Simulation summary

Crystal, Symmetry, System, Functional, Result
monoclinic Ca3Mg2Al7, #12, "substitutional Ga impurity at the Al site (6-fold site), 1 out of 21", HSEsol, average DOS within approximately ±0.4 eV of the Fermi level 0.357 states/eV per atom
hexagonal MgCo6P4, #187, "substitutional Te impurity at the P site (9-fold site), 1 out of 12", DFT-PBEsol, average DOS within approximately ±0.4 eV of the Fermi level 0.610 states/eV per atom
monoclinic ZnCo5Al3Si6, #12, middle dopant pair, hybrid DFT (HSE06), average DOS within approximately ±0.4 eV of the Fermi level 0.163 states/eV per atom
Zr3V2C5, C2/m, -, hybrid DFT (HSE06), average DOS within approximately ±0.4 eV of the Fermi level 0.298 states/eV per atom
InGa3N2Sb2, C2, "Zn substituting for In, 1 in 4", r²SCAN+rVV10+SOC, average DOS within approximately ±0.4 eV of the Fermi level 0.190 states/eV per atom
hexagonal Sr4Mg3, #191, -, hybrid DFT (HSE06), average DOS within approximately ±0.4 eV of the Fermi level 0.898 states/eV per atom
hexagonal Zr5Ir3, #193, "substitutional Rh impurity at the Ir site, 1 out of 12", DFT-PBEsol, average DOS within approximately ±0.4 eV of the Fermi level 0.849 states/eV per atom
rhombohedral BiNiF6, #148, "substitutional Zn impurity at the Ni site, 1 out of 4", MS0, average DOS within approximately ±0.4 eV of the Fermi level 0.159 states/eV per atom
tetragonal Ti6In2N, #123, "substitutional Sn impurity at the Ti site (14-fold site), doped with 4.17% tin", DFT-PBEsol, average DOS within approximately ±0.4 eV of the Fermi level 1.174 states/eV per atom
tetragonal YRuGa5, #123, "substitutional Fe impurity at the Ru site, 1 out of 4", optB88-vdW, average DOS within approximately ±0.4 eV of the Fermi level 0.365 states/eV per atom
orthorhombic HfZr2AlC, #36, -, DFT-PBEsol, average DOS within approximately ±0.4 eV of the Fermi level 0.677 states/eV per atom; Zr3AlC–Hf3AlC mixing energy (Cmcm endmembers as reference) 0.588 meV atom⁻¹
eta-Ti3Cu3O, -, "substitutional C impurity at the O site, 1 out of 4", optPBE-vdW, average DOS within approximately ±0.4 eV of the Fermi level 0.907 states/eV per atom
triclinic Au4In10Bi, #2, "neutral Au monovacancy (site 1 of 2), cell size N_atoms = 30", hybrid DFT (HSE06), average DOS within approximately ±0.4 eV of the Fermi level 0.345 states/eV per atom
tetragonal PdPtGe, #119, "substitutional Co impurity at the Pt site, doped with 12.5% cobalt", r²SCAN+rVV10, average DOS within approximately ±0.4 eV of the Fermi level 0.384 states/eV per atom
hexagonal Sc8B15C, #187, -, DFT-PBEsol, average DOS within approximately ±0.4 eV of the Fermi level 0.290 states/eV per atom
tetragonal Rh2CuAl, #123, -, r²SCAN+SOC, average DOS within approximately ±0.4 eV of the Fermi level 0.808 states/eV per atom